Computed values

Q: What does r2SCAN give for LiPdBe in P4mm?
A: The shear modulus is 35 GPa and the Young's modulus is 84 GPa.

Q: What does r²SCAN+rVV10 give for ordered ThSe1.5S0.5 in P21/m?
A: The shear modulus is 39 GPa.

Q: What does r²SCAN+rVV10 give for Bi2SnSe4 in R-3m?
A: The shear modulus is 23 GPa and the Young's modulus is 56 GPa.

Q: What does r2SCAN give for Nb2CoB2 in Immm?
A: The shear modulus is 189.2 GPa and the Young's modulus is 462 GPa.

Task: estimate the r2SCAN result for 2H-NaTaS2.
Answer: shear modulus 57 GPa and Young's modulus 141 GPa

Task: estimate the r²SCAN+rVV10 result for CsMgBi in P4/nmm.
Answer: shear modulus 11 GPa and Young's modulus 28 GPa

Task: estimate the r2SCAN result for Cr2SiB2 in Pmmn (no spin).
Answer: shear modulus 195 GPa and Young's modulus 474 GPa

Q: What does r2SCAN give for Lu3Ni2 in C2/m?
A: The shear modulus is 30 GPa and the Young's modulus is 78 GPa.

Task: estimate the r2SCAN result for ZnWO4 in P2/c.
Answer: shear modulus 55.4 GPa and Young's modulus 149 GPa

Q: What does r²SCAN+rVV10 give for RbAuO in I4/mmm?
A: The shear modulus is 14 GPa and the Young's modulus is 36 GPa.

Q: What does r2SCAN give for PbZr5Te3Se in P3m1?
A: The shear modulus is 52 GPa and the Young's modulus is 133 GPa.

Task: estimate the r²SCAN+rVV10 result for TlCl2 in I41/a.
Answer: shear modulus 5 GPa and Young's modulus 14 GPa

Task: estimate the r2SCAN result for Ag2AuIn4Sn2 in I4/mmm.
Answer: shear modulus 10.6 GPa and Young's modulus 30.1 GPa

Q: What does PBE give for GdB4 in P4/mbm?
A: The shear modulus is 146.2 GPa and the Young's modulus is 343 GPa.
In the lab, it shows a Young's modulus of 380 GPa.

Task: estimate the r²SCAN+rVV10 result for Cu2GaTe3 in Cc.
Answer: shear modulus 20 GPa and Young's modulus 54 GPa

Q: What does r2SCAN give for beta-YbAlB4?
A: The shear modulus is 159 GPa and the Young's modulus is 366 GPa.

Q: What does r2SCAN give for ScIrF6 in Fm-3m?
A: The shear modulus is 40 GPa and the Young's modulus is 107 GPa.

Task: estimate the PBE result for YRh3 in Pm-3m.
Answer: shear modulus 72 GPa and Young's modulus 187 GPa

Task: estimate the r2SCAN result for ScMgGe in Pnma.
Answer: shear modulus 53 GPa and Young's modulus 129 GPa

Q: What does PBE give for NdMgZn2 in Fm-3m?
A: The shear modulus is 33 GPa and the Young's modulus is 83 GPa.

Q: What does r2SCAN give for LaThPS3 in P21/m?
A: The shear modulus is 49 GPa and the Young's modulus is 123 GPa.

Q: What does PBE give for TiPtGa in P63/mmc?
A: The shear modulus is 53.5 GPa and the Young's modulus is 145 GPa.

Task: estimate the PBE result for HfMo4Si3 in I4/mcm.
Answer: shear modulus 91 GPa and Young's modulus 239 GPa

Task: estimate the r2SCAN result for TiMoAs2 in Pmc21.
Answer: shear modulus 86 GPa and Young's modulus 215 GPa

Q: What does r2SCAN give for filled skutterudite UFe4P12?
A: The shear modulus is 132 GPa and the Young's modulus is 314 GPa.

Q: What does r2SCAN give for Li2SiN2 in I-42d?
A: The shear modulus is 93.6 GPa and the Young's modulus is 221 GPa.

Task: estimate the r2SCAN result for NbCoB in Pnma.
Answer: shear modulus 159.5 GPa and Young's modulus 401 GPa

Q: What does r²SCAN+rVV10 give for TlHgCl3 in Pm-3m?
A: The shear modulus is 12 GPa and the Young's modulus is 32 GPa.

Q: What does r2SCAN give for BaTi3GaBi4 in P6/mmm (no spin)?
A: The shear modulus is 7 GPa and the Young's modulus is 20 GPa.

Task: estimate the r²SCAN+rVV10 result for BeCO3 in R3c.
Answer: shear modulus 26 GPa and Young's modulus 67 GPa

Q: What does r²SCAN+rVV10 give for Tl4Pb3Te2Se3 in R-3m?
A: The shear modulus is 14 GPa and the Young's modulus is 37 GPa.

Q: What does r2SCAN give for clinoenstatite-type MgGeO3?
A: The shear modulus is 74 GPa and the Young's modulus is 186 GPa.